With PW91, we obtain for Co12Hf2P7 (P-6) (no spin) (remark: doubtful: it includes the strain energy of another functional's geometry) an E − E(FM start) of 13.91 meV per Co atom.
Calculations on ScGaAl2N4 (Pm) (+4.5% biaxial strain in the (010) plane, other dimensions held) with r2SCAN yield a calculated energy band gap of 3.05 eV.
Calculations on GeSc2Se2Te2 (P1) with PET-OMat-S (machine-learned potential) yield an E_form of -0.95 eV/atom.
Calculations on C5Hf2NbTa2 (R-3m) (-2% biaxial strain in the (0001) plane) with PBEsol yield a mean atomic volume of 11.1 A^3/atom.
Calculations on FeNi2Pt (R-3m) with PBEsol yield a density of states N(E) averaged over approximately EF ± 0.2 eV of 1.047 states/eV per atom, an average vF of 3.249 10⁵ m/s, a spin polarisation near the Fermi level of -63.27 %, a largest single-site spin moment (m_max) of 2.665 Bohr magnetons, a polarization-averaged intraband plasma energy of 6.293 eV and a Drude plasma frequency for light polarized in the basal plane of 6.900 eV.
Calculations on ScGaAs2O8 (P-4) with r2SCAN (remark: doubtful) yield a hole eff. mass (directional harmonic avg.) of 6.903 mₑ.
Calculations on Mo2SSe3 (P3m1) with GFN1-xTB (tight binding) (remark: doubtful: it relaxed to a cell whose proportions differ from the given one's by over 8%) yield a mean atomic volume of 19.6 A^3/atom.
Calculations on GdIn (Pm-3m) with PBEsol yield an average vF of 3.697 10⁵ m/s and a largest single-site spin moment (m_max) of 6.848 Bohr magnetons.
Experiment gives GeO2 (amorphous) a Poisson's ratio of 0.192 and a longitudinal speed of sound of 3.61 km/s (290 K). Experiment gives GeO2 (rutile, P42/mnm) a transverse speed of sound of 4.9 km/s (298 K). Experiment gives GeO2 (tetragonal, P42/mnm) a Debye temperature of 870 K. With PBEsol, we obtain for GeO2 (Pa-3) a Poisson's ratio (Voigt–Reuss–Hill average) of 0.251, a polycrystalline longitudinal sound velocity of 8.341 km s⁻¹, a transverse elastic wave velocity in the polycrystal of 4.810 km s⁻¹ and a Debye temperature from elastic wave velocities of 772.7 K.
With PBEsol+U, we obtain for an isolated sheet of GeRhSnTe6V (+1.2% biaxial strain in its plane) (remark: doubtful) a valence band maximum below the vacuum level of 5.05 eV.
With LDA, we obtain for In2SSe (P-3m1) an E_form of -0.56 eV/atom.
With PET-MAD-S 1.6 (machine-learned potential), we obtain for AgAlTe2 (R-3m) an elastic stiffness coefficient c44 of 18.79 GPa.
Calculations on Au4FN (P-43m) (at 10 GPa) with B3LYP yield a calculated energy band gap of 1.27 eV.
Experimentally, B6La (Pm-3m) has a highest zone-centre phonon of 1256 cm⁻¹ (single crystal, A1g mode, highest of the Raman-active modes, Raman scattering). With PET-OMat-S (machine-learned potential), we obtain for B6La (Pm-3m) (remark: without LO-TO splitting) a highest-frequency Γ mode without LO–TO splitting of 1263 cm-1.
With PET-MAD-S 1.6 (machine-learned potential), we obtain for N8PbSi5 (I-4) a mean atomic volume of 10.7 A^3/atom.
Calculations on NbSi2Tl (P63mc) with PET-MAD-S 1.6 (machine-learned potential) (remark: without LO-TO splitting) yield a highest-frequency Γ mode without LO–TO splitting of 418 cm-1.
With PBEsol, we obtain for Pt2ScTa (Amm2) an E_form of -0.86 eV/atom.
Calculations on HfO4W (P4/mmm) with PET-MAD-S 1.6 (machine-learned potential) yield a bulk modulus B0 of 274 GPa.
When GeMg2 (Fm-3m) is measured, the band gap is 0.55 eV (cubic). Calculations on antifluorite GeMg2 with HSE06@PBE yield a calculated energy band gap of 0.53 eV.
In experiments on unstrained S2Sn (berndtite-4H, P63mc), a = 3.65, c = 11.8 Å. In experiments on unstrained S2Sn (α), the density is 4.5 g/cm³. Calculations on 4H-S2Sn (+0.8% biaxial strain in the (0001) plane) with PBE+D3(BJ) yield a lattice parameter a of 3.698 Å, a lattice parameter c of 11.58 Å, a calculated density of 4.428 g/cm³, a mean nearest-neighbor separation of 2.591 Å, a shortest S–neighbor distance in the first coordination shell of 2.590 Å and a longest S–neighbour distance in the first coordination sphere of 2.592 Å.
Calculations on S5Se3Sn4 (Cm) with PBE+D3(BJ) yield an average nearest-neighbor distance at the 6-coordinate Sn site of 2.639 Å.
Calculations on C2SiW (I-42d) (+2% biaxial strain in the (001) plane, other dimensions held) with PBEsol (remark: doubtful) yield an E_strain of 14.94 meV atom⁻¹.
With MACE-MPA-0 (machine-learned potential), we obtain for TaNbAl6 (Cmmm) a G_VRH of 117.2 GPa, a Hill-averaged Young's modulus of 283.0 GPa, a Poisson's ratio (Voigt–Reuss–Hill average) of 0.208, a polycrystalline longitudinal sound velocity of 7.337 km s⁻¹, a transverse elastic wave velocity in the polycrystal of 4.457 km s⁻¹ and a Debye temperature from elastic wave velocities of 590.1 K.
Calculations on Bi3SbSe3Te3 (Cm) with PBEsol yield a mean atomic volume of 30.2 A^3/atom.